Q: What does r²SCAN+rVV10 give for AlSeCl7 in #1?
A: The mean Bader charge (Al) is 2.46 e, the mean Bader charge (Se) is 1.35 e and the mean Bader charge (Cl) is -0.54 e.

Task: estimate the r2SCAN meta-GGA result for apatite-type Pb5(PO4)3I.
Answer: energy above hull 19 meV/atom, cohesive energy 4.80 eV/atom, density 7.11 g/cm³ and formation energy with spin-orbit coupling -1.878 eV/atom

Q: What does r²SCAN + SOC give for Rb2PbCeS4 in P2/m?
A: The r2SCAN gap with the coupling is 0.50 eV.

Task: estimate the r²SCAN shifted to the HSE06 gap result for MgZn2WO6 in #146.
Answer: onset of direct absorption at 1 per μm 4.51 eV, theoretical onset above band gap 0.33 eV, onset of direct absorption at 10 per μm 4.60 eV, direct absorption at 589 nm 0.00 per μm and efficiency of an ideal solar cell 0.5 μm thick by direct absorption 0.0 %